Simulation summary

[transition-state theory on rev-vdW-DF2//r²SCAN+rVV10] α-cristobalite SiO2(101) with 4.9 F per nm², etch step (*O)2SiF2 + HF(g) → (*O)SiF3 + *OH (HF breaking the Si-O back bond; once the site has reacted with 1 HF), 1.63 nm² cell (remark: r2SCAN+rVV10 missed its lab check on barriers): log10 of the elementary-step rate per free surface site in s⁻¹ from the gas at p = 1 Torr and T = 25 °C = -11.2, log10 of the elementary-step rate per free surface site in s⁻¹ from the gas at p = 1 Torr and T = 250 °C = -5.5, log10 of the elementary-step rate per free surface site in s⁻¹ from the gas at p = 1 Torr and T = 600 °C = -2.3, log10 k (k in s⁻¹, reaction from the adsorbed state, 25 °C) = -4.6, log10 k (k in s⁻¹, reaction from the adsorbed state, 250 °C) = 2.2
[transition-state theory on r²SCAN+rVV10] Ge(100)-(2×1), with one H on each dimer atom, etch step (*Ge)2(*GeH)GeH + HBr(g) → (*Ge)2GeHBr + *GeH2 (HBr breaking the Ge-Ge dimer bond), 1.28 nm² cell (remark: this method missed its lab check on barriers; a lower path may exist): log10 of the elementary-step rate per free surface site in s⁻¹ from the gas at p = 1 Torr and T = 25 °C = -13.4, log10 of the elementary-step rate per free surface site in s⁻¹ from the gas at p = 1 Torr and T = 250 °C = -6.3, log10 of the elementary-step rate per free surface site in s⁻¹ from the gas at p = 1 Torr and T = 600 °C = -2.4, log10 k (k in s⁻¹, reaction from the adsorbed state, 25 °C) = -6.6, log10 k (k in s⁻¹, reaction from the adsorbed state, 250 °C) = 1.4